Computed values

DFT (r2SCAN) predicts that orthorhombic SrCu2O3 [Cmmm] has a thermal pressure at 300 K (a) of 3.5 MPa/K, a thermal pressure at 300 K (b) of 2.9 MPa/K and a thermal pressure at 300 K (c) of 2.9 MPa/K.
DFT (r2SCAN) gives Cr2AlC MAX phase [P63/mmc] a thermal pressure at 300 K (a) of 4.3 MPa/K, a thermal pressure at 300 K (b) of 4.3 MPa/K and a thermal pressure at 300 K (c) of 4.5 MPa/K.
DFT (r2SCAN) gives tetragonal Ce2RhIn8 [P4/mmm] a thermal pressure at 300 K (a) of 2.8 MPa/K, a thermal pressure at 300 K (b) of 2.8 MPa/K and a thermal pressure at 300 K (c) of 2.8 MPa/K.
DFT (r2SCAN) gives orthorhombic Y3TaO7 [C2221] a thermal pressure at 300 K (a) of 0.68 MPa/K, a thermal pressure at 300 K (b) of 2.7 MPa/K and a thermal pressure at 300 K (c) of 4.0 MPa/K.
r2SCAN+rVV10 gives alpha-GeTe [R3m] a thermal pressure at 300 K (a) of 2.2 MPa/K, a thermal pressure at 300 K (b) of 2.2 MPa/K and a thermal pressure at 300 K (c) of 1.0 MPa/K.
DFT (r2SCAN) predicts that tetragonal Nb3Au2 [I4/mmm] has a thermal pressure at 300 K (a) of 4.5 MPa/K, a thermal pressure at 300 K (b) of 4.5 MPa/K and a thermal pressure at 300 K (c) of 5.4 MPa/K.
DFT (r2SCAN) gives orthorhombic HoNiC2 [Amm2] a thermal pressure at 300 K (a) of 3.5 MPa/K, a thermal pressure at 300 K (b) of 3.4 MPa/K and a thermal pressure at 300 K (c) of 4.6 MPa/K.
DFT (r2SCAN) predicts that alpha-Si3N4 [P31c] has a thermal pressure at 300 K (a) of 0.82 MPa/K, a thermal pressure at 300 K (b) of 0.82 MPa/K and a thermal pressure at 300 K (c) of 0.87 MPa/K.
DFT (r2SCAN) predicts that tetragonal Cr5Ge3 [I4/mcm] has a thermal pressure at 300 K (a) of 4.3 MPa/K, a thermal pressure at 300 K (b) of 4.3 MPa/K and a thermal pressure at 300 K (c) of 4.3 MPa/K.
DFT (r2SCAN) gives IrGe [Pnma] a thermal pressure at 300 K (a) of 6.0 MPa/K, a thermal pressure at 300 K (b) of 4.1 MPa/K and a thermal pressure at 300 K (c) of 4.7 MPa/K.
r2SCAN+U predicts that orthorhombic Ni3V2O8 [Cmce] has a thermal pressure at 300 K (a) of 3.2 MPa/K, a thermal pressure at 300 K (b) of 2.8 MPa/K and a thermal pressure at 300 K (c) of 2.8 MPa/K.
DFT (r2SCAN) gives tetragonal CuAl2AsSe2 [I-4m2] a thermal pressure at 300 K (a) of 1.5 MPa/K, a thermal pressure at 300 K (b) of 1.5 MPa/K and a thermal pressure at 300 K (c) of 1.7 MPa/K.
DFT (r2SCAN) predicts that hexagonal Mn3Al9Si [P63/mmc] has a thermal pressure at 300 K (a) of 4.1 MPa/K, a thermal pressure at 300 K (b) of 4.1 MPa/K and a thermal pressure at 300 K (c) of 4.1 MPa/K.
DFT (r2SCAN) predicts that trigonal Ni2In3 [P-3m1] has a thermal pressure at 300 K (a) of 4.7 MPa/K, a thermal pressure at 300 K (b) of 4.7 MPa/K and a thermal pressure at 300 K (c) of 4.3 MPa/K.
DFT (r2SCAN) gives trigonal ordered Ge0.125Si0.875O2 [P3121] a thermal pressure at 300 K (a) of 0.91 MPa/K, a thermal pressure at 300 K (b) of 0.91 MPa/K and a thermal pressure at 300 K (c) of 0.63 MPa/K.
r2SCAN+rVV10 gives Ba3SiO [Pnma] a thermal pressure at 300 K (a) of 1.1 MPa/K, a thermal pressure at 300 K (b) of 1.6 MPa/K and a thermal pressure at 300 K (c) of 1.9 MPa/K.
DFT (r2SCAN) gives Ta2AlC MAX phase a thermal pressure at 300 K (a) of 3.7 MPa/K, a thermal pressure at 300 K (b) of 3.7 MPa/K and a thermal pressure at 300 K (c) of 3.6 MPa/K.
r2SCAN+rVV10 gives tetragonal BiF5 [I4/m] a thermal pressure at 300 K (a) of 2.8 MPa/K, a thermal pressure at 300 K (b) of 2.8 MPa/K and a thermal pressure at 300 K (c) of 1.2 MPa/K.
DFT (r2SCAN) predicts that orthorhombic Sc3S [Cmcm] has a thermal pressure at 300 K (a) of 2.8 MPa/K, a thermal pressure at 300 K (b) of 2.1 MPa/K and a thermal pressure at 300 K (c) of 3.2 MPa/K.
DFT (r2SCAN) gives hexagonal Nb3AsTe3 [P63/m] a thermal pressure at 300 K (a) of 1.9 MPa/K, a thermal pressure at 300 K (b) of 1.9 MPa/K and a thermal pressure at 300 K (c) of 2.5 MPa/K.
DFT (r2SCAN) gives hexagonal delafossite CuScO2 a thermal pressure at 300 K (a) of 1.7 MPa/K, a thermal pressure at 300 K (b) of 1.7 MPa/K and a thermal pressure at 300 K (c) of 1.0 MPa/K.
DFT (r2SCAN) gives GaN a thermal pressure at 300 K (a) of 2.3 MPa/K, a thermal pressure at 300 K (b) of 2.3 MPa/K and a thermal pressure at 300 K (c) of 2.1 MPa/K.
r2SCAN+rVV10 predicts that In2SbAs [P-4m2] has a thermal pressure at 300 K (a) of 0.80 MPa/K, a thermal pressure at 300 K (b) of 0.80 MPa/K and a thermal pressure at 300 K (c) of 0.78 MPa/K.
DFT (r2SCAN) gives LN-type ZnSnO3 a thermal pressure at 300 K (a) of 4.3 MPa/K, a thermal pressure at 300 K (b) of 4.3 MPa/K and a thermal pressure at 300 K (c) of 4.0 MPa/K.
DFT (r2SCAN) gives orthorhombic AgGaSeS [I212121] a thermal pressure at 300 K (a) of 1.2 MPa/K, a thermal pressure at 300 K (b) of 1.6 MPa/K and a thermal pressure at 300 K (c) of 0.88 MPa/K.
DFT (r2SCAN) gives tetragonal La3Ni2B2N3 [I4/mmm] a thermal pressure at 300 K (a) of 4.1 MPa/K, a thermal pressure at 300 K (b) of 4.1 MPa/K and a thermal pressure at 300 K (c) of 5.3 MPa/K.
DFT (r2SCAN) predicts that tetragonal ordered BeSn0.5Ge0.5As2 [I-4] has a thermal pressure at 300 K (a) of 1.3 MPa/K, a thermal pressure at 300 K (b) of 1.3 MPa/K and a thermal pressure at 300 K (c) of 1.4 MPa/K.
DFT (r2SCAN) gives stannite Cu2HgGeS4 a thermal pressure at 300 K (a) of 2.4 MPa/K, a thermal pressure at 300 K (b) of 2.4 MPa/K and a thermal pressure at 300 K (c) of 2.2 MPa/K.
DFT (r2SCAN) gives orthorhombic ordered TiGe0.5Si1.5 [C2221] a thermal pressure at 300 K (a) of 4.1 MPa/K, a thermal pressure at 300 K (b) of 4.1 MPa/K and a thermal pressure at 300 K (c) of 4.7 MPa/K.
r2SCAN+rVV10 predicts that hexagonal WSeS [P-6m2] has a thermal pressure at 300 K (a) of 1.8 MPa/K, a thermal pressure at 300 K (b) of 1.8 MPa/K and a thermal pressure at 300 K (c) of 0.58 MPa/K.
DFT (r2SCAN) predicts that orthorhombic ordered In0.5Ga0.5N [Pmc21] has a thermal pressure at 300 K (a) of 2.0 MPa/K, a thermal pressure at 300 K (b) of 2.1 MPa/K and a thermal pressure at 300 K (c) of 1.8 MPa/K.
DFT (r2SCAN) gives orthorhombic BaCu2S2 a thermal pressure at 300 K (a) of 4.3 MPa/K, a thermal pressure at 300 K (b) of 5.1 MPa/K and a thermal pressure at 300 K (c) of 5.1 MPa/K.